Simulation summary

Mo(110)/monoclinic HfO2(010)/Mo(110) with an excess of 5.6 O atoms nm⁻², N on O's site (1.7 Å into the monoclinic HfO2(010) from the electrode's outer plane; nearest its centre are N at 0.0 Å, Mo at 1.9 Å and Hf at 2.1 Å) in a stack by PBEsol on r²SCAN geometries (remark: atoms' shifts narrowly missed their lab check; one small model of the interface) => initial-state contribution to the defect-induced Mo 3d binding-energy shift of an atom 1.9 Å from the defect's center -0.03 eV, initial-state contribution to the defect-induced Hf 4f binding-energy shift of an atom 2.1 Å from the defect's center -0.20 eV, initial-state contribution to the defect-induced Hf 4f binding-energy shift of an atom 2.2 Å from the defect's center -0.09 eV, initial-state contribution to the defect-induced Mo 3d binding-energy shift of an atom 2.5 Å from the defect's center 0.10 eV, average initial-state O 1s BE shift due to the defect for 2 atoms 2.6 Å from its center 0.03 eV, initial-state contribution to the defect-induced O 1s binding-energy shift of an atom 2.8 Å from the defect's center 0.02 eV